Computed values

Crystal, Symmetry, Case, Theory, Remark, Result
clean Ru(0001), -, "reaction C4H10O3P* + H2 → BuPO3H2 + H* at a full inhibitor layer of butylphosphonic acid (bound by BuPO3H2 → PC4H10O3* + ½ H2; 5.7 per nm²), A = 1.57 nm² per cell", rev-vdW-DF2//r²SCAN+rVV10, r2SCAN+rVV10 missed its lab check on layers' densities and losses, "TS energy relative to separated reactants 0.70 eV; reaction energy to the adsorbed products, relative to the separated reactants 0.55 eV; overall reaction energy, separated reactants to separated products (annealed surface) 0.81 eV"
the reaction MoOCl2* → MoCl2* + O* on Si-terminated Mo3Si(110), -, -, rev-vdW-DF2, -, "Mo-O separation at the saddle point for the dissociating bond 2.75 Å; ν_imag of the transition state (magnitude, slab frozen) 65 cm^-1; net charge on the adsorbate at the saddle point (Bader partitioning) -1.55 e; ZPE correction to E_a,fwd -0.01 eV"
"hydroxylated monoclinic ZrO2(-111), with 4.5 bridging OH per nm²", -, "reaction O-H* + MoCl5 → O-MoCl4* + HCl at a full inhibitor layer of butylphosphonic acid (bound by BuPO3H2 + OH* → PC4H10O3* + H2O; 4.5 per nm²), less one molecule per cell,, 1.33 nm² cell", rev-vdW-DF2//r²SCAN+rVV10, not checked against measurements; an unconfirmed saddle; the reference layer relaxed to a lower form, "TS energy relative to separated reactants 1.06 eV; energy barrier with respect to the adsorbed state 1.68 eV; increase in TS energy caused by the inhibitor, relative to the uninhibited surface, each at its best site 2.76 eV"
"HCl on hydroxylated β-phase Ga2O3(010), 5.8 terminal and 5.8 bridging OH per nm²", -, "coverage 0.73 per nm², reacted: split into Cl (on Ga) and H (on O), 1 Cl-H bond opened", rev-vdW-DF2//r²SCAN+rVV10, not checked against measurements; other products may be lower, reactive adsorption energy from the gas (negative if exothermic) -1.25 eV
MeSH adsorbed on a free monolayer of MoS2, -, "coverage 0.72 per nm², intact", ωB97M-V//r²SCAN+rVV10, not checked against measurements, adsorption energy (negative if bound) -0.30 eV
amorphous Al2O3 film surface with an areal OH density of 7.2/nm², -, "reaction Mo(CO)6 → Mo(CO)5* + CO at a full inhibitor layer of HCOOH (bound by HCOOH + OH* → CHO2* + H2O; 4.5 per nm²), less one molecule per cell,, A = 1.11 nm² per cell", optB88-vdW//r²SCAN+rVV10, not checked against measurements; one patch of a glass that a learned potential made; the slab has a lower form, "TS energy relative to separated reactants 0.65 eV; energy barrier with respect to the adsorbed state 1.46 eV; reaction energy to the adsorbed products, relative to the separated reactants 0.54 eV; overall reaction energy, separated reactants to separated products 0.77 eV"
atomic H adsorbed on α-cristobalite SiO2(101) with 4.9 NH2 per nm², -, coverage 0.61 per nm², r²SCAN+rVV10, "the surface is metastable, as it has a lower form", "adsorbate charge state from Bader charge analysis (net charge, electron gain negative) 0.17 e; vacuum level shift upon adsorption 1.33 eV; absolute Hirshfeld spin moment of the adsorbate 0.18 μB"
ruthenium incorporated at one Si lattice site 0.4 Å beneath the TaSi2(10-12) surface (Si-terminated), -, -, RPBE on rescaled rev-vdW-DF2 geometries, the same calculation in rev-vdW-DF2 missed its lab check on pure metals, Ru-for-Si substitution energy vs. solid ruthenium and silicon 1.26 eV; energy of the impurity at this site relative to the same kind of site 4.2 Å deep (negative means more stable here) -0.30 eV
Hf1 O4 Zr1, P21, "carbon interstitial defect (C_i), ordered alloy, chemical potentials referenced to the elemental phases", HSE06, a lower state may be missing; not checked against measurements, formation energy at the VBM for charge state -1 9.71 eV; formation energy at the VBM for charge state -2 13.54 eV
zinc-blende Ge₀.₅Si₀.₅, "F4̄3m, No. 216", substitutional Er impurity at the Ge site, DD-RSH-CAM, not converged with the cell's size; a charge may not be stable; this method missed its lab check; 4f levels left out, (+/0) charge transition level above the VBM 0.12 eV; (+/0) charge transition level below the CBM 0.88 eV; (0/-) charge transition level above the VBM 0.23 eV; (0/-) charge transition level below the CBM 0.77 eV
amorphous InGaZnO4 with an O vacancy, -, "168-atom model no. 8, E_F = E_CBM, chemical potential from ½O2", HISS, a learned potential made the glass; not checked against measurements; corrected for the glass's own relaxation; a lower path may be missing, "sum of the lowest formation energy and the long-range migration barrier, charge +2 4.71 eV"
"disordered RuO2 layer on Ru(0001), with 3.8 OH per nm² (a model of ruthenium's native oxide)", -, "MoF6 adsorbed, A = 1.57 nm² per cell", transition-state theory on optB88-vdW//r²SCAN+rVV10, not checked against measurements; a structure isn't fully relaxed; its electronic state is in doubt; one patch of a glass that a learned potential made; the reference surface relaxed to a lower form, Arrhenius desorption activation energy of the intact molecule at 250 °C 1.26 eV; log10(k_des/s⁻¹) for molecular desorption at 150 °C 2.2; log10(k_des/s⁻¹) for molecular desorption at 250 °C 5.1; log10(k_des/s⁻¹) for molecular desorption at 350 °C 7.0; log10(k_des/s⁻¹) for molecular desorption at 450 °C 8.4